DFT-r2SCAN run on Mg3Pd4Zn (I4/mmm) finished: room-temperature resistivity = 4 micro-ohm cm
r²SCAN+rVV10 run on Zn2SnSe4 (I-4) (remark: without LO-TO splitting) finished: ω_max(Γ) = 246 1/cm